| formula | case | theory | remark | result |
|---|---|---|---|---|
| the reaction AlH3Cl* → AlH2Cl* + H* on Mo(110) | - | rev-vdW-DF2 | this method puts whole depositions too far uphill; a bond is so stretched that an adsorbate may be little more than its pieces | ΔrE for separately adsorbed species -0.53 eV |
| O-precovered Ru(10-15) (11.8 × 10¹⁴ O cm⁻²): H2* → 2 H* | slab area 1.35 × 10⁻¹⁴ cm² per cell | optB88-vdW//rev-vdW-DF2 | not checked against measurements; the search may have missed a lower arrangement of the layer | ΔrE for separately adsorbed species 0.22 eV |
| elementary step AlH3F* + * → AlH3* + F* on RuAl(100) with Al termination | - | RPBE//rev-vdW-DF2 | this method puts whole depositions too far uphill | ΔrE for separately adsorbed species 0.41 eV |
| aminated monoclinic HfO2(001), with 3.8 bridging NH2 and 3.8 bridging OH per nm² | etch step *Hf + *OH + HCl(g) → *Hf-Cl + H2O(g) (HCl turning OH into H2O), 1.06 nm² cell | r2SCAN+rVV10 | not checked against measurements; other bonds change too; the surface is metastable, as it has a lower form | reaction energy ΔE = E(separated products) − E(separated reactants) 0.80 eV; E(adsorbed products) − E(separated reactants) -1.43 eV; product desorption energy 2.23 eV |
| bond-breaking step that turns adsorbed HCN into adsorbed CH plus nitrogen adatom on Al/Rh-terminated RhAl(110) | - | RPBE//rev-vdW-DF2 | not checked against measurements | ΔrE for separately adsorbed species 0.94 eV |
| elementary step Mo(NH)(OH)* → MoO(NH)* + H* on β-Mo2N(001) (Mo/N termination) | - | optB88-vdW//rev-vdW-DF2 | this method puts whole depositions too far uphill | ΔrE for separately adsorbed species -0.57 eV |
| surface dissociation of adsorbed H2 to 2 adsorbed H atoms on the silicon-terminated (111) facet of CoSi2 | - | RPBE//rev-vdW-DF2 | not checked against measurements | ΔrE for separately adsorbed species -0.55 eV |
| bond scission in SiH3SiH2* to give SiH3* and SiH2* on the CoSi(100) slab terminated by Co and Si and precovered with silicon at 12.8 atoms/nm² | slab area 1.17 × 10⁻¹⁴ cm² per cell | RPBE//rev-vdW-DF2 | not checked against measurements | ΔrE for separately adsorbed species -0.22 eV |
| SiCl3CH3(ads) → SiCl2CH3(ads) + Cl(ads) on Ni-terminated δ-Ni2Si(100) (axes b < a < c) | - | RPBE//rev-vdW-DF2 | not checked against measurements | ΔrE for separately adsorbed species -0.66 eV |
| dissociation of adsorbed SiHF into adsorbed SiF and adsorbed H on the Si-terminated (021) surface of C49-TiSi2 (indexed with a < c < b) | - | RPBE//rev-vdW-DF2 | not checked against measurements | ΔrE for separately adsorbed species -0.40 eV |
| the reaction SiI3CH3* → SiI2CH3* + I* on Si-terminated TaSi2(10-12) | - | r2SCAN+rVV10//rev-vdW-DF2 | not checked against measurements; the surface itself rearranges | ΔrE for separately adsorbed species -1.49 eV |
| a-SiO2 (4.1 OH/nm²) | reaction O-H* + MoOCl4 → O-MoCl4(OH)*, 1.45 nm² of surface per supercell | ωB97M-V//r2SCAN+rVV10 | not checked against measurements; one patch of a glass that a learned potential made; the product is barely a minimum; the slab has a lower form | energy of the adsorbed products relative to the separated reactants 0.25 eV |